{"formula": "Sr2CdO3", "sg": "Imm2", "case": "neutral Vac_{Cd} center, 30 atoms per supercell", "xc": "DFT (PBEsol)", "mean outward shift of the defect site's first shell of neighbours [Å]": 0.325, "largest shift of a host atom [Å]": 0.458}